Simulation summary

Q: What does HSE12s give for Rh$_2$ZnSn$_4$ (R-3m, rhombohedral)?
A: The theoretical band gap is 0.00 eV.

Q: What does HSE06 give for Sc$_2$BiSbO$_8$ (Cmmm, orthorhombic)?
A: The theoretical band gap is 2.15 eV.

Q: What does GGA-PBEsol give for the Pb$_2$SnS$_3$(100) surface (Immm, orthorhombic) (thickness t = 4.1 Å)?
A: The theoretical band gap is 1.58 eV.

Task: estimate the BEEF-vdW result for Nb4W3 (Fmmm).
Answer: theoretical band gap 0.00 eV

Task: estimate the HSE06 result for the YPtAg$_2$(100) surface (I4/mmm, tetragonal) (thickness t = 6.0 Å).
Answer: theoretical band gap 0.00 eV

Q: What does HSE06 give for MgPt$_5$Pd$_2$ (I4/mmm, tetragonal)?
A: The theoretical band gap is 0.00 eV.

Q: What does r²SCAN give for the Au$_4$Sn$_2$Bi$_3$(010) surface (C2/m, monoclinic) (thickness t = 6.3 Å)?
A: The theoretical band gap is 0.00 eV.

Q: What does HISS give for Mg$_2$GeSiO$_6$ (P2$_1$/c, monoclinic)?
A: The theoretical band gap is 7.46 eV.